First-principles data

At the transition-state theory on RPBE//r²SCAN+rVV10 level, the etch step *NbF3 + *F → NbF4(g) (the Nb is an adatom, and takes F from the terrace) on Nb(110) with 0.8 F per nm² on its terrace (1.23 nm² cell) (remark: not checked against measurements; a higher saddle may lie on the way; the products lie above the transition state) shows a lg(k/s⁻¹) for passage over the barrier at 25 °C of 6.3, a lg(k/s⁻¹) for passage over the barrier at 250 °C of 9.5 and a lg(k/s⁻¹) for passage over the barrier at 600 °C of 11.2. At the transition-state theory on r²SCAN+rVV10 level, the reaction O-H* + SiH3(NSi2H6) → O-SiH3* + disilazane (first ligand exchange) on hydroxylated (101) surface of α-cristobalite SiO₂, 4.9 OH nm⁻², all single silanols (1.63 nm² simulation cell) (remark: this method missed its lab check on barriers) shows a base-10 logarithm of the rate constant (s⁻¹) at 300 °C, with the adsorbed state as the initial state of 4.2 and a base-10 logarithm of the rate constant (s⁻¹) at 400 °C, with the adsorbed state as the initial state of 5.2.